First-principles data

| compound | case | theory | d_min(O_ads-Mo_surf) [Å] |
|---|---|---|---|
| Mo(110) with adsorbed H2O2 and no other surface species or termination layer | coverage 0.89 per nm², reacted: split into 2 × OH (on Mo), 1 O-O bond opened | rev-vdW-DF2 | 2.14 |